At the r2SCAN+SOC level, Se substituting for P (site 1 of 2) in Sc4P3Te (P63/mmc) (1 in 18) shows a density of electronic states g(E) within roughly 0.4 eV on either side of the Fermi level of 0.301 states/eV per atom.
At the GGA-PBEsol level, Zr_{Sc} (site 2 of 4) in orthorhombic Sc6CoAg2 (Amm2, no. 38) (1/18 substitution) shows a density of electronic states g(E) within roughly 0.4 eV on either side of the Fermi level of 1.344 states/eV per atom.
At the GGA-PBEsol level, Sc_{Y}⁰ in orthorhombic YSc2Cu (Cmcm, no. 63) (supercell of 32 atoms) shows a density of electronic states g(E) within roughly 0.4 eV on either side of the Fermi level of 1.189 states/eV per atom.
According to GGA-PBEsol, monoclinic Nb11PdSe16 (Pm, no. 6) has a density of electronic states g(E) within roughly 0.4 eV on either side of the Fermi level of 0.406 states/eV per atom.
According to HISS+SOC, orthorhombic La2GaSi3 (Fmmm, no. 69) has a density of electronic states g(E) within roughly 0.4 eV on either side of the Fermi level of 0.480 states/eV per atom.
At the r²SCAN level, V_{C}⁰ (next to 6 Ta) in monoclinic Ta2NbCN2 (Cm, no. 8) (supercell of 36 atoms) shows a density of electronic states g(E) within roughly 0.4 eV on either side of the Fermi level of 0.361 states/eV per atom.
According to LDA, Al_{Ti}⁰ (site 1 of 2) in hexagonal Ti6CuAl (P-6m2, no. 187) (supercell of 24 atoms) has a density of electronic states g(E) within roughly 0.4 eV on either side of the Fermi level of 1.300 states/eV per atom.
According to r2SCAN+SOC, Heusler Co2MnGa (Fm-3m) has a density of electronic states g(E) within roughly 0.4 eV on either side of the Fermi level of 0.787 states/eV per atom, a max. atomic spin moment m_s of 3.035 μB and a maximum absolute local orbital moment of 0.012 μB. Experiment gives it an ordered moment of 3 μB (L21, for Mn).
According to MN15-L, orthorhombic Mg2PtPd (Cmmm, no. 65) has a density of electronic states g(E) within roughly 0.4 eV on either side of the Fermi level of 0.249 states/eV per atom.
At the r2SCAN+rVV10 level, Al_{Co}⁰ (site 3 of 3) in orthorhombic FeCo5Al6 (Cmmm, no. 65) (supercell of 36 atoms) shows a density of electronic states g(E) within roughly 0.4 eV on either side of the Fermi level of 0.308 states/eV per atom.
At the GGA-PBEsol level, a neutral C vacancy (site 1 of 4) in Zr3Ta5C8 (C2/m) (48-atom cell) shows a density of electronic states g(E) within roughly 0.4 eV on either side of the Fermi level of 0.260 states/eV per atom.
At the GGA-PBEsol level, monoclinic Co2Hf3Si4 (C2/m, no. 12) shows a density of electronic states g(E) within roughly 0.4 eV on either side of the Fermi level of 0.563 states/eV per atom.